Calculated properties

Al<sub>2</sub>C<sub>2</sub>Ti<sub>3</sub>V (P3m1), Ta<sub>Ti</sub> (site 3 of 3), site fraction 1/12; PBEsol; density of electronic states g(E) within roughly 0.4 eV on either side of the Fermi level: 0.442 states/eV per atom
Hf6ZrN7 (C2/m), Cl substituting for N (site 1 of 4), 14.3% Cl; PBEsol; density of electronic states g(E) within roughly 0.4 eV on either side of the Fermi level: 0.289 states/eV per atom
N<sub>2</sub>NbTa (Pmm2), C<sub>N</sub> (next to 4 Nb and 2 Ta), doped with 25% carbon; PBE; density of electronic states g(E) within roughly 0.4 eV on either side of the Fermi level: 0.330 states/eV per atom
Pt<sub>3</sub>S<sub>2</sub>Se<sub>4</sub> (P3m1), V<sub>S</sub><sup>×</sup> (site 2 of 2), 36-atom supercell; LDA; density of electronic states g(E) within roughly 0.4 eV on either side of the Fermi level: 0.278 states/eV per atom